Simulation summary

CuBi (#51), two-dimensional (2D) nanosheet, layer number N = 1
functional: BEEF-vdW
remark: doubtful: it includes the strain energy of another functional's geometry
E_form: 0.12 eV per atom

Ca₂MgS₃ (#164)
functional: PBEsol
E_form: -1.96 eV per atom

ZrCrGe (#189)
functional: MS-PBEl
remark: doubtful: it includes the strain energy of another functional's geometry
E_form: -0.53 eV per atom

Ni₈InSn₂ (#71)
functional: PBEsol
E_form: -0.12 eV per atom

Ba₂Ti₂PN₃ (#74)
functional: PBEsol
E_form: -1.26 eV per atom

Mg₂AgGaSe₂S₂ (#42)
functional: r2SCAN
E_form: -1.07 eV per atom

TaV2Ge6 (C222)
functional: MACE-MPA-0 (machine-learned potential)
E_form: -0.18 eV per atom

La₅Ta₂O₁₂ (#12)
functional: BEEF-vdW
remark: doubtful: it includes the strain energy of another functional's geometry
E_form: -3.38 eV per atom

MgIn₂AlSn₂ (#72)
functional: r2SCAN+rVV10
E_form: 0.01 eV per atom

CoRhAs₂S₂ (#4)
functional: MACE-MPA-0 (machine-learned potential)
E_form: -0.52 eV per atom

Sc₃Sb₂S (#164)
functional: r2SCAN+SOC
remark: doubtful: it includes the strain energy of another functional's geometry
E_form: -1.42 eV per atom

RuRhCoAl3 (P3m1)
functional: r2SCAN+rVV10
remark: doubtful: it includes the strain energy of another functional's geometry
E_form: -0.83 eV per atom

Rb₂YScS₄ (#164)
functional: BEEF-vdW
remark: doubtful: it includes the strain energy of another functional's geometry
E_form: -1.88 eV per atom

Y₄SbP₂Bi (#123)
functional: PBEsol
E_form: -1.26 eV per atom

Pt6Ni5P (Immm)
functional: BEEF-vdW
remark: doubtful: it includes the strain energy of another functional's geometry
E_form: -0.10 eV per atom

SnPb₃ (#122)
functional: PBEsol+SOC
E_form: 0.08 eV per atom